Calculated properties

crystal & symmetry & system & method & remark & result \\
\hline
beta-silicon nitride & - & Fe interstitial, net spin 2 μB at charge 0 and 3 μB at charge -1, in a metastable form at charge 0 & HSE06 & a lower electronic state was found; such barriers missed their lab check, and real ones can be far lower & nonradiative hole capture barrier in the Marcus approximation, charge state -1 before capture 0.89 eV \\
cubic BAs & F-43m & vacancy of B, net spin 2 μB at charge -1 and 1 μB at charge -2 & HISS & the spin is unsure; the carrier changes its orbital on the way; such barriers missed their lab check, and real ones can be far lower & Marcus barrier for electron capture in charge state -1 0.75 eV; nonradiative hole capture barrier in the Marcus approximation, charge state -2 before capture 2.40 eV \\
monoclinic hafnium oxide & - & N incorporated on the O sublattice adjacent to the H interstitial, on the O site with 3 Hf neighbours at a mean 2.08 Å, net spin 0 μB at charge +2 and 1 μB at charge +1 & HISS & a lower electronic state was found; one charge is never the lowest (negative U); the carrier changes its orbital on the way; one vibration describes it poorly; such barriers missed their lab check, and real ones can be far lower & Marcus barrier for electron capture in charge state +2 0.01 eV \\
wurtzite gallium nitride & - & Na incorporated on the Ga sublattice, net spin 2 μB at charge 0 and 1 μB at charge -1 & r²SCAN & such barriers missed their lab check, and real ones can be far lower & nonradiative hole capture barrier in the Marcus approximation, charge state -1 before capture 0.05 eV \\
4H-silicon carbide & - & vacancy on the Si sublattice adjacent to a vacancy on the Si sublattice, on the hexagonal site of Si and the quasi-cubic site of Si, net spin 6 μB at charge -2 and 5 μB at charge -3, in a metastable form at charge -2 and -3 & HSE06 & the same atoms are lower as another defect; the pair isn't bound at some charges; such barriers missed their lab check, and real ones can be far lower & Marcus barrier for electron capture in charge state -2 0.02 eV \\
diamond cubic silicon & Fd-3m, No. 227 & substitutional Co, net spin 1 μB at charge 0 and 2 μB at charge -1 & DD-r2SCAN & may be a broken-symmetry spin state; such barriers missed their lab check, and real ones can be far lower & Marcus barrier for electron capture in charge state 0 0.43 eV; nonradiative hole capture barrier in the Marcus approximation, charge state -1 before capture 0.44 eV \\
diamond-cubic germanium & Fd-3m, No. 227 & substitutional Ag, net spin 2 μB at charge -1 and 1 μB at charge -2 & HISS & the spin is unsure; other motions may carry the capture; such barriers missed their lab check, and real ones can be far lower & nonradiative hole capture barrier in the Marcus approximation, charge state -2 before capture 0.81 eV \\
InGaZnO4 & P2/m & S on O's site, with its cations ordered, on the O site with 1 Ga + 3 In neighbours at a mean 2.15 Å, net spin 1 μB at charge +5 and 0 μB at charge +4, in a metastable form at charge +4 & DD-r2SCAN & it has rearranged away from the named sites; one charge is never the lowest (negative U); an unsure charge correction; such barriers missed their lab check, and real ones can be far lower & Marcus barrier for electron capture in charge state +5 0.56 eV; classical hole trapping barrier from configuration-coordinate potential energy curves, defect charge +4 before capture 0.04 eV; nonradiative hole capture barrier in the Marcus approximation, charge state +4 before capture 0.07 eV \\
wurtzite AlN & P63mc & Ru on Al's site, net spin 0 μB at charge +1 and 1 μB at charge 0 & r²SCAN & such barriers missed their lab check, and real ones can be far lower & Marcus barrier for electron capture in charge state +1 1.20 eV; classical hole trapping barrier from configuration-coordinate potential energy curves, defect charge 0 before capture 1.00 eV; nonradiative hole capture barrier in the Marcus approximation, charge state 0 before capture 0.86 eV \\
baddeleyite (zirconia) & - & Li incorporated on the Zr sublattice, net spin 0 μB at charge -1 and 1 μB at charge -2 & HISS & one charge is never the lowest (negative U); one vibration describes it poorly; the host also self-traps holes; from an extrapolated curve; such barriers missed their lab check, and real ones can be far lower & nonradiative hole capture barrier in the Marcus approximation, charge state -2 before capture 0.15 eV \\
beta-Ga2O3 & C2/m & Li on Ga's site, on the Ga site with 4 O neighbours at a mean 1.84 Å, net spin 3 μB at charge +1 and 2 μB at charge 0, in a metastable form at charge 0 & HISS & the spin is unsure; the host also self-traps holes; such barriers missed their lab check, and real ones can be far lower & nonradiative hole capture barrier in the Marcus approximation, charge state 0 before capture 0.02 eV \\
carbon & Fd-3m, No. 227 & substitutional Ni, net spin 1 μB at charge +1 and 2 μB at charge 0 & HSE06 & the spin is unsure; the carrier changes its orbital on the way; such barriers missed their lab check, and real ones can be far lower & nonradiative hole capture barrier in the Marcus approximation, charge state 0 before capture 1.64 eV \\
zinc-blende Si$_{0.5}$Ge$_{0.5}$ & - & B incorporated on the Ge sublattice adjacent to a vacancy on the Si sublattice, an ordered alloy, net spin 1 μB at charge 0 and 2 μB at charge -1 & r²SCAN & the spin is unsure; such barriers missed their lab check, and real ones can be far lower & Marcus barrier for electron capture in charge state 0 0.77 eV; nonradiative hole capture barrier in the Marcus approximation, charge state -1 before capture 0.13 eV \\
α-alumina & R-3c, No. 167 & Br incorporated on the O sublattice, net spin 1 μB at charge +2 and 0 μB at charge +1, in a metastable form at charge +2 & HSE06 & one charge is never the lowest (negative U); from an extrapolated curve; such barriers missed their lab check, and real ones can be far lower & nonradiative hole capture barrier in the Marcus approximation, charge state +1 before capture 0.22 eV \\
quartz (silica) & P3$_2$21, No. 154 & Hg incorporated on the Si sublattice, net spin 0 μB at charge 0 and 1 μB at charge -1, in a metastable form at charge -1 & DD-r2SCAN & a lower electronic state was found; the carrier changes its orbital on the way; one vibration describes it poorly; such barriers missed their lab check, and real ones can be far lower & Marcus barrier for electron capture in charge state 0 0.08 eV \\
bixbyite indium oxide & - & vacancy on the O sublattice adjacent to the H interstitial, net spin 1 μB at charge +2 and 0 μB at charge +1, in a metastable form at charge +1 & r²SCAN & one charge is never the lowest (negative U); the pair isn't bound at some charges; from an extrapolated curve; such barriers missed their lab check, and real ones can be far lower & Marcus barrier for electron capture in charge state +2 0.06 eV \\